[HSE06] thortveitite-type Ge2O7Sc2 in C2/m, monoclinic, Ge-site C, 1-in-6 replacement: calculated widest gap near the Fermi level = 5.932 eV, calculated gap between filled and empty levels = 5.932 eV
[DD-PBE0] double perovskite Ba2O6SbY, Y-site Ti, 1-in-4 replacement: calculated widest gap near the Fermi level = 3.635 eV, calculated gap between filled and empty levels = 3.635 eV, net spin moment of the cell = 1 μB, largest spin moment on one atom = 0.806 μB
[r²SCAN] O4SrTe in I41/a, tetragonal, neutral O interstitial, 24-atom supercell: calculated widest gap near the Fermi level = 1.650 eV, calculated gap between filled and empty levels = 1.650 eV
[LDA] S3Sb2 in P-1, triclinic: calculated widest gap near the Fermi level = 1.665 eV, calculated gap between filled and empty levels = 1.665 eV; vs experiment: S3Sb2 (orthorhombic, Pnma): band gap = 1.72 eV (298 K, direct)
[optB88-vdW] La2Lu3O9Y in P3m1, trigonal: calculated widest gap near the Fermi level = 3.867 eV, calculated gap between filled and empty levels = 3.867 eV
[HSE06] IrO12Y6 in R-3, rhombohedral, neutral missing O atom (next to 4 Y), 38-atom supercell: calculated widest gap near the Fermi level = 1.712 eV, calculated gap between filled and empty levels = 1.712 eV, net spin moment of the cell = 4 μB, largest spin moment on one atom = 1.081 μB
[r2SCAN+D3(BJ)] Ba4Bi2O in P21/m, neutral Ba vacancy (site 2 of 3), 28-atom cell (remark: doubtful: the cell, or its vacuum, may be too small for this result): calculated widest gap near the Fermi level = 0.880 eV, calculated gap between filled and empty levels = 0.880 eV
[HSE06] ordered HfS1.5Se0.5, two-dimensional (2D) nanosheet: calculated widest gap near the Fermi level = 1.854 eV, calculated gap between filled and empty levels = 1.854 eV
[LDA] As3BrO6Pb2 in P21/m, monoclinic, Br-site Te, 1-in-4 replacement: calculated widest gap near the Fermi level = 2.421 eV, calculated gap between filled and empty levels = 0.025 eV
[HSE06+D3(BJ)] Pt3S4Te2 in C2/m: calculated widest gap near the Fermi level = 0.548 eV, calculated gap between filled and empty levels = 0.548 eV
[HSE06] Al3As2CuSe2 in P-4m2, tetragonal, Al-site Sn (next to 2 As and 2 Se), 1-in-12 replacement: calculated widest gap near the Fermi level = 0.781 eV, calculated gap between filled and empty levels = 0.000 eV
[r²SCAN] CsPdRbSe2 in Imm2, orthorhombic, neutral missing Rb atom, 35-atom supercell: calculated widest gap near the Fermi level = 1.130 eV, calculated gap between filled and empty levels = 0.000 eV